Calculated properties

When a Mg atom occupying a B lattice site in cubic boron arsenide is calculated with DD-RSH-CAM (remark: this charge state isn't settled), the shortest Mg–As bond length, q = +1 is 2.33 angstrom and the Mg dopant offset from the lattice site at q = +1 is 0.10 angstrom.
When interstitial Mg in zinc-blende aluminum arsenide in F-43m is calculated with HSE06 (remark: the guest may have taken a host atom's site), the shortest Mg–As bond length, q = 0 is 2.41 angstrom.